Calculated properties

With PET-MAD-S 1.6 (machine-learned potential), we obtain for TaMoW8 in P-1 a heat of formation of -0.04 eV per atom. Calculations on Ba4B2O6BrCl in P3m1 with DFT (r2SCAN) yield a m_e* of 0.55 m_0. With DFT-LDA, we obtain for titanium diselenide in P63mc (biaxially strained by +1.6% in the (0001) plane) an electronic DOS in a window of about ±0.2 eV centered on the Fermi energy of 0.367 states/eV per atom, a strain-induced change in total energy of 3.188 meV/atom and a mean biaxial stress (tension positive) of 1.982 GPa. Calculations on YZrNi4Al2 in P-6m2 with DFT (r2SCAN) yield a volume of 15.4 Å³ per atom. With hybrid DFT (HSE06), we obtain for cubic Laves phase Cr2Zr a lowest optical-branch frequency at the BZ center (negative for an imaginary mode) of 191.1 cm-1. Calculations on Ni7Ge in Fm-3m (+3.6% biaxial strain in the (001) plane) with PET-OMat-S (machine-learned potential) yield a volume of 11.3 Å³ per atom. With DFT (r2SCAN), we obtain for Sc2Co5IrB4 in Cmmm a theoretical energy band gap of 0.00 eV. With hybrid DFT (HSE06), we obtain for MgCu2GeTe4 in I-42m (in the MgCu2SiTe4 lattice) a theoretical E_g (direct) of 0.979 eV.